DFT results

intermetallic FePd₂Pt (Pmmm, no. 47); DFT-PBEsol; net magnetic moment 0.99 μB/atom